First-principles data

W2NbTa (#10) | GGA-PBEsol | shortest distance from W to its first shell of neighbours 2.768 Å | longest distance from W to its first shell of neighbours 2.786 Å
ferberite (FeWO4) (P2/c) | GGA-PBEsol | shortest distance from W to its first shell of neighbours 1.824 Å | longest distance from W to its first shell of neighbours 2.101 Å
W4VGe3Si7 (#8) | GGA-PBEsol | shortest distance from W to its first shell of neighbours 2.575 Å | longest distance from W to its first shell of neighbours 2.757 Å
W4SeTe7 (#6) | r2SCAN+D3(BJ) | shortest distance from W to its first shell of neighbours 2.638 Å | longest distance from W to its first shell of neighbours 2.876 Å